DFT results

| formula | case | method | remark | result |
|---|---|---|---|---|
| Si(111) with an overlayer of SiO2 | O atom (bonded to 2 Si at 1.63 to 1.64 Å with an angle of 150°; 0.0 Å from the defect's centre; 4.2 Å into the amorphous SiO2 from the interface) at an O dangling bond (backed by one Si) (charge 0; spin moment 1 μB; 4.2 Å into the amorphous SiO2 from the interface) in a stack | PBEsol ΔSCF on HSE06 geometries | atoms' shifts narrowly missed their lab check; one small model of the interface; atoms move off their sites; the defect has rebonded away from its first site | initial-state part of the O 1s shift (relative to the mean line inside the amorphous SiO2 without the defect) 0.18 eV; final-state (screening) part of the O 1s shift (relative to the mean line inside the amorphous SiO2 without the defect) -0.32 eV |
| α-cristobalite SiO2(101) with 4.9 single silanols per nm² | O atom (in C9H17N2O3Ti; bonded to O and C; accepting an H bond from O) of the adsorbed product of the step O-Ti(C5H5)(NMe2)2* + O3 → O-Ti(NMe2)2(C5H5O3)* (earlier: TiCp(NMe2)3 binds at O-H and loses NMe2 as HNMe2), coverage 0.61 per nm² | r²SCAN ΔSCF on r²SCAN+rVV10 geometries | not checked against measurements; the product may have lower forms | initial-state part of the O 1s shift (relative to O bonded to O in gaseous O3) -0.32 eV |
| Si(001) with an overlayer of Si4O5N2 | O atom (bonded to 3 Si at 1.73 to 1.84 Å; 4.6 Å from the defect's centre; 0.7 Å into the amorphous Si4O5N2 from the interface) at an O vacancy (charge +1; spin moment 1 μB; 4.7 Å into the amorphous Si4O5N2 from the interface) in a stack | PBEsol ΔSCF on HSE06 geometries | atoms' shifts narrowly missed their lab check; one small model of the interface; atoms move off their sites; a bond of the stack has broken | initial-state part of the O 1s shift (relative to the same atom without the defect) 2.28 eV; final-state (screening) part of the O 1s shift (relative to the same atom without the defect) -0.23 eV |
| bare Ge(100) in the p(2×2) buckled-dimer reconstruction | O atom (bonded to C) of intact adsorbed CO, surface concentration Γ = 0.78 nm⁻² | r²SCAN ΔSCF on r²SCAN+rVV10 geometries | not checked against measurements | initial-state part of the O 1s shift (relative to O bonded to C in gaseous CO) 0.74 eV |
| (0001) face of hexagonal-phase La2O3 after hydroxylation, with OH at an areal density of 10.0 nm⁻² | surface O atom (bonded to H and 3 La; donating an H bond to O; 0.1 Å below the adsorbate-free surface's top heavy atom) beside the adsorbed product of the step O-H* + O-Hf(C5H5)(NMe2)2* → (O)2Hf(C5H5)(NMe2)* + HNMe2 (earlier: HfCp(NMe2)3 binds at O-H and loses NMe2 as HNMe2), surface concentration Γ = 0.83 nm⁻² | r²SCAN ΔSCF on r²SCAN+rVV10 geometries | its lab check passed, but had no case like this; one of several forms of this termination; the surface is metastable, as it has a lower form; the substrate's O line converged slowly; the product may have lower forms | initial-state part of the O 1s shift (relative to the substrate's own line) 0.63 eV |
| bare Ru(0001) | O atom (bonded to C; one of 2 alike) of intact adsorbed dicobalt hexacarbonyl tert-butylacetylene, coverage 0.63 per nm² | r²SCAN ΔSCF on r²SCAN+rVV10 geometries | not checked against measurements; partly dissociated, with a bond stretched by over 18% | initial-state part of the O 1s shift (relative to O bonded to C in gaseous CCTBA, after adding the adsorbate-free surface's work function) -0.05 eV |